CdMn4Se8 [F-43m] by HSE06 => theoretical energy gap 0.0 eV
Ag2 O4 Si1 Zn1 [Pc, #7], temperature: 300, mass of: Ag, mass: 23.0 by Boltzmann equation in r2SCAN, with Ag's mass set to 23 => mean phonon Γ/ω at room temperature (r2SCAN BTE, atomic mass of one species altered) 8.18 %
WMo2NiB3 [Cmcm] by LDA => ρ 11.12 g/cm³, energy above the lowest-energy combination of other phases 1 meV/atom, DOS at the Fermi level 0.34 per eV per atom
As2 O1 Sr4 [I4/mmm, #139], (110) slab by r2SCAN+rVV10 => surface energy σ 0.8 J m⁻²